First-principles data

1. (0001)-oriented La₅Bi₃ surface (No. 193): r²SCAN+rVV10 specific surface energy 0.87 J m⁻²
2. CdAl2SiP4 (Pc), (100) surface: r²SCAN+rVV10 (remark: may be polar) specific surface energy 1.03 J m⁻²
3. Fe2CoPt (P4/mmm), (102) surface: DFT-r2SCAN specific surface energy 2.06 J m⁻²
4. Lu2Mg3Pb3 (P63/mcm), (10-13) surface: DFT-r2SCAN specific surface energy 0.73 J m⁻²
5. (1 0 0)-oriented MgHgS₂ surface (No. 122): DFT-r2SCAN (remark: perhaps lowered by a distortion) specific surface energy 0.50 J m⁻²
6. (101̄1)-oriented TiWC₂ surface (No. 194): DFT-r2SCAN specific surface energy 2.98 J m⁻²
7. (0001)-oriented HgSb₂O₆ surface (No. 162), alternative slab cut: DFT-r2SCAN (remark: may be polar) specific surface energy 1.30 J m⁻²
8. (0 0 1)-oriented orthorhombic copper germanate surface: r²SCAN+U specific surface energy 0.21 J m⁻²
9. (0 0 1)-oriented lithium iron(III) oxide surface (No. 12): DFT-r2SCAN (remark: may be polar) specific surface energy 1.78 J m⁻²
10. (1 1 4)-oriented Mg₂SnTe₄ surface (No. 82): r²SCAN+rVV10 (remark: may be polar) specific surface energy 0.54 J m⁻²
11. (1 1 0)-oriented Ag₂Cd₂AlV₃O₁₂ surface (No. 9): DFT-PBEsol (remark: may be polar) specific surface energy 0.67 J m⁻²
12. (123̄0)-oriented Tb(SH)₃ surface (No. 176): DFT-r2SCAN specific surface energy 0.14 J m⁻²